Computed values

According to transition-state theory on HSE06-D3(BJ)//r2SCAN+rVV10, the reaction C5H10F3OSi* + H* → C5H11F3OSi at a full inhibitor layer of (dimethylamino)dimethyl(3,3,3-trifluoropropyl)silane (bound by SiMe2(C2H4CF3)(NMe2) + H* → SiC5H10F3* + C2H7N; 2.1 per nm²) on amorphous SiO₂ with 4.1 OH/nm² (slab cell with a surface area of 1.45 nm²) (remark: r2SCAN+rVV10 missed its lab check on layers' densities and losses; one patch of a glass that a learned potential made; the reference surface relaxed to a lower form; the slab has a lower form) has a Arrhenius activation energy of desorption of the gaseous product (250 °C) of 0.77 eV and a log10 of the rate constant of desorption of the gaseous product in s⁻¹ (250 °C) of 10.4.
At the transition-state theory on optB88-vdW//r2SCAN+rVV10 level, the reaction Mo(PhEt)2 → Mo(PhEt)* + PhEt (Mo(PhEt)2 = bis(ethylbenzene)molybdenum) on amorphous HfO₂ with 6.7 OH/nm² (supercell area 1.19 nm², p_gas = 10 Pa) (remark: not checked against measurements; one patch of a glass that a learned potential made; with estimated vibrations) shows a Arrhenius activation energy of desorption of the gaseous product (250 °C) of 0.72 eV and a log10 of the rate constant of desorption of the gaseous product in s⁻¹ (250 °C) of 8.1.